Computed values

| Crystal | Space group | System | Theory | Remark | Result |
|---|---|---|---|---|---|
| ordered CoGe0.5Si0.5 | P21 | ε_[100] = -0.75%, uniaxial | GGA-PBEsol | - | energy relative to the unstrained cell 0.537 meV/atom; uniaxial stress, positive in tension -1.985 GPa |
| RuCo2NiSi8 | Pmmm | -0.75% biaxial strain in the (001) plane | r²SCAN | doubtful | energy relative to the unstrained cell 1.295 meV/atom |